Q: What does HSE06+D3(BJ) give for In2Sb2SeSTe4 (P2/m, #10)?
A: The volume per atom is 27.4 Å³ per atom.